{"formula": "Ta segregant at the Σ3 (111)[1-10] STGB in bcc Mo", "case": "solute on the Mo site 2.9 Å away from the interface plane, boundary area of 0.69 nm² per solute atom", "xc": "DFT (r2SCAN)", "remark": "this method missed its lab check", "ΔE_seg (bulk Mo substitutional reference, negative = exothermic segregation) [eV]": 0.08}